Calculated properties

Q: What does DFT (r2SCAN) give for orthorhombic Ga3N2Y7 in Cmmm, #65?
A: The interband imaginary permittivity ε″ at 3 eV is 11 and the interband imaginary permittivity ε″ at 5 eV is 7.5.

Q: What does DFT (r2SCAN) give for monoclinic Au2La2Zn in C2/m, #12?
A: The interband imaginary permittivity ε″ at 3 eV is 6.3 and the interband imaginary permittivity ε″ at 5 eV is 7.7.

Task: estimate the DFT (r2SCAN) result for tetragonal AuBa2Pd3Sn4 in P-4m2, #115.
Answer: interband imaginary permittivity ε″ at 0.5 eV 72, interband imaginary permittivity ε″ at 0.75 eV 39, interband imaginary permittivity ε″ at 1 eV 31, interband imaginary permittivity ε″ at 1.25 eV 24, interband imaginary permittivity ε″ at 1.5 eV 20 and interband imaginary permittivity ε″ at 2 eV 11

Task: estimate the DFT (r2SCAN) result for tetragonal hafnium diarsenide in P4/nmm, #129.
Answer: interband imaginary permittivity ε″ at 3 eV 17 and interband imaginary permittivity ε″ at 5 eV 14

Task: estimate the DFT (r2SCAN) result for orthorhombic Ir5Zr3 in Cmmm, #65.
Answer: interband imaginary permittivity ε″ at 3 eV 23 and interband imaginary permittivity ε″ at 5 eV 17

Task: estimate the DFT (r2SCAN) result for orthorhombic AlAu3 in Pmmn, #59.
Answer: interband imaginary permittivity ε″ at 0.5 eV 25, interband imaginary permittivity ε″ at 0.75 eV 35, interband imaginary permittivity ε″ at 1 eV 36, interband imaginary permittivity ε″ at 1.25 eV 26, interband imaginary permittivity ε″ at 1.5 eV 14 and interband imaginary permittivity ε″ at 2 eV 6.4

Q: What does DFT (r2SCAN) give for trigonal PtRh2Sr6 in P-31m, #162?
A: The interband imaginary permittivity ε″ at 0.5 eV is 28, the interband imaginary permittivity ε″ at 0.75 eV is 24, the interband imaginary permittivity ε″ at 1 eV is 26, the interband imaginary permittivity ε″ at 1.25 eV is 19, the interband imaginary permittivity ε″ at 1.5 eV is 16 and the interband imaginary permittivity ε″ at 2 eV is 9.2.

Task: estimate the DFT (r2SCAN) result for rhombohedral Co3Ni3S8 in R-3m, #166.
Answer: interband imaginary permittivity ε″ at 3 eV 12 and interband imaginary permittivity ε″ at 5 eV 4.4